First-principles data

When neutral hydrogen at an interstitial site in gallium mononitride (36-atom cell, N-rich) is calculated with vdW-DF-cx (remark: doubtful: it includes the strain energy of another functional's geometry), the energy of formation is 3.10 eV. When a neutral vacant oxygen site (next to 1 Al and 3 Ga) in GaAlO₃ (No. 8) (30-atom cell, from the pure elements) is calculated with SevenNet-l3i5 (machine-learned potential), the energy of formation is 5.26 eV. When a neutral scandium self-interstitial in ScInSi₂O₇ (No. 5) (33-atom cell, from the pure elements) is calculated with MACE-MPA-0 (machine-learned potential), the energy of formation is 0.27 eV. We ran r2SCAN+rVV10 on a neutral Sn vacancy (next to 6 Te) in Sn2GeSeTe2 (P3m1) (24-atom cell, from the pure elements) (remark: doubtful: it includes the strain energy of another functional's geometry) and found that its energy of formation is 0.40 eV.